Computed values

KGeP (space group P63mc) by HSE06 => calculated direct gap Eg,dir 1.550 eV
ZrAlNi6 (space group P4/mmm) by r2SCAN+rVV10 => formation energy from the elements -0.4 eV per atom
Ga3BN2As2 (space group Pm) by PBEsol => mean density of states in a window of roughly ±0.2 eV centred on EF 0.036 states/eV per atom
Sn2SeTe (space group Cm), -1% uniaxial deformation along [100] by rev-vdW-DF2 => orientationally averaged effective hole mass (harmonic average) 0.120 m_e, strain energy per atom 0.545 meV per atom, axial stress under uniaxial loading (tensile positive) -0.553 GPa